Simulation summary

Crystal  Symmetry  Case  Functional  Surface formation energy [J m-2]
TiTcGa  I4mm  (110) face  r2SCAN meta-GGA  2.20
Tb3AlC  Pm-3m  (110) surface  r2SCAN+rVV10  1.44